Simulation summary

At the r2SCAN+rVV10 with HSE06 band edges level, the tetragonal zirconia-structured HfO₂(101)–Cu(001) interface shows a φ_Bn of 2.19 eV.